First-principles data

compound & symmetry & functional & remark & ΔH_mix relative to Rh₃P₂ (P4̄m2) and Rh₃As₂ (P4̄m2) [meV per atom] \\
\hline
Rh6As3P & Fmm2 & r²SCAN & doubtful: the cell and its end members may not have kept one structure & -2.154 \\